Simulation summary

When MoO2I2* dissociation to MoOI2* + O* at the (111) surface of molybdenum is calculated with rev-vdW-DF2 (remark: this method missed its lab check; it probably has a faster way to split), the energy of the transition state relative to the gas-phase reactant is -6.67 eV.

When the reaction N2H4* → 2 NH2* on Ru(0001) precovered with 1.3 (Cp) per nm² (1.59 nm² cell) is calculated with optB88-vdW//rev-vdW-DF2 (remark: the same calculation in rev-vdW-DF2 missed its lab check on clean surfaces' barriers; any barrier to entering the layer is left out), the energy of the transition state relative to the gas-phase reactant is -1.13 eV.